Simulation summary

Compound, Space group, Case, Theory, Remark, Result
CeO2, No. 225, "fluorite-type structure, in tension along [110], other stresses relaxed", DFT-r2SCAN, not checked against measurements; in r2SCAN an instability sets in before the peak, engineering tensile strain at the peak stress 27.5 %
p(2×2) asymmetric-dimer reconstruction of clean Si(100), -, "I atom (in I3Ti; bonded to Ti) of reacted TiI4 (split into I3Ti (on Si) and I (on Si)), coverage 0.85 per nm²", r2SCAN on r2SCAN+rVV10 geometries, "other products may be lower; less sure, as electrons probably drifted into a level that the hole pulls down", "Bader charge of I (with the core hole, counting its charge) 0.13 e; adsorbate's gain of Bader electrons with the core hole (which overstates the charge transfer) 0.41"
"Ag0.917Mg0.083 (fcc, random solid solution)", -, -, DFT-r2SCAN, -, lattice constant a 4.110 Å; mean Ag-Ag bond length 2.907 Å; mean Ag-Mg bond length 2.901 Å; mean Mg-Mg bond length 3.021 Å
gas-phase dissociative electron attachment e⁻ + GeH2(OMe) → GeH2 + OCH3⁻, -, -, r2SCAN-D4//ωB97X-D3(BJ), not checked against measurements, thermochemical threshold energy at 0 K 1.28 eV
aqueous-phase ligand exchange [Cd(H2O)7]²⁺ + C3H2O4²⁻ → [Cd(C3H2O4)(H2O)6] + H2O, -, "ligand, in any protonation state: malonate", PBE0-D3(BJ)/SMD//B3LYP-D4 with no outer waters, the same calculation in ωB97M-V/SMD missed its lab check; the method's mean absolute error on like measurements is 8.8 log units, log10 of the binding constant at 25 °C 9.4
clean copper (111) surface, -, "reaction Hf(OtBu)4 → C16H35HfO4* + H* (by C-H scission; Hf(OtBu)4 = tetrakis(tert-butoxo)hafnium) at a full inhibitor layer of 3-hexyne (bound by hexyne → C6H9* + ½ H2; 2.7 per nm²), less one molecule per cell,, 1.48 nm² cell", r2SCAN+rVV10, "the inhibitors move aside, over an unknown barrier", reacting C-H distance at the transition state 1.75 Å; reacting H-Cu distance at the transition state 1.61 Å; reacting C-Cu distance at the transition state 2.20 Å
TiZrPb2O6, No. 160, "hydrogen-on-oxygen substitution (H(O)), on the 9b site with 1 Ti + 1 Zr neighbours at a mean 2.05 Å", DFT-HSE06, the carriers may be the host's own; a charge may not be stable; the host's gap is unsure; this method missed its lab check, transition level above valence band (0/-1) 3.80 eV; transition level below conduction band (0/-1) 0.13 eV
"3-hexyne adsorbed on Mo(110), with half a layer of O in threefold hollows (2×1)", -, "coverage 0.89 per nm², intact", vdW-DF2, not checked against measurements; a bond of the surface opens, adsorption energy (negative if bound) -1.87 eV
amorphous In-Ga-Zn-O (In:Ga:Zn = 4:2:3), -, "O atom (bonded to 2 In and 1 Ga; 2.62 Å from the defect) at an O vacancy holding two H (charge +2; as one H on metal and a hydroxyl; the missing O was bonded to 3 In; nearest metals In at 2.1 Å, In at 2.5 Å, Zn at 2.8 Å, In at 2.9 Å and Zn at 3.4 Å)", DFT-r2SCAN, such values missed their lab check; a learned potential made the glass, quadrupole coupling C_Q of ¹⁷O 5.67 MHz; field-gradient asymmetry η 0.69
bare C54 TiSi2(001) surface, -, "reaction Ru(dmpd)2 → Ru(dmpd)* + dmpd* (with further changes of bonds; Ru(dmpd)2 = bis(2,4-dimethylpentadienyl)ruthenium), 1.57 nm² cell", rev-vdW-DF2//r2SCAN+rVV10, r2SCAN+rVV10 missed its lab check on barriers; a higher saddle may lie on the way; other bonds change too; the saddle may be that of another motion; the slab has a lower form, transition-state energy (relative to the separated reactants) -1.73 eV
wurtzite Al0.67Sc0.33N with Y on 8.33% of the cation sites, -, "(0001) film at +2% biaxial strain, one quasi-random Al28Sc16Y4N48 cell, uniform polarization reversal through the layered hexagonal structure", DFT (LDA), not checked against measurements, "switching barrier 75.2 meV per formula unit; energy of the reversed state relative to the start, with the dopants left in place 3.7 meV per formula unit"
"(0001) surface of fluorinated α-Al2O3, 15.3 F atoms/nm²", -, "reaction Al(OCH3)2* + F* + CH3OH(g) → Al(OCH3)3* + HF(g) at a top Al atom (originally bonded to 3 O and 3 F), 1.37 nm² cell", r2SCAN+rVV10, not checked against measurements; a state may be metastable, reaction energy of the ligand's uptake 0.49 eV